Computed values

Zr₂TaVNb₁₂ (Imm2)
functional: MACE-MPA-0 (machine-learned potential)
compression modulus: 144 GPa

Ti₃CoIr₂Rh₃Al₃ (Imm2)
functional: MACE-MPA-0 (machine-learned potential)
remark: doubtful: it relaxed to a cell whose proportions differ from the given one's by over 8%
compression modulus: 216 GPa